Computed values

| crystal | space group | system | functional | F adsorption energy (RPBE) [eV] |
|---|---|---|---|---|
| (31-1)-oriented Ta2Hf2C3 surface | C2/m | slab: large | RPBE | -1.69 |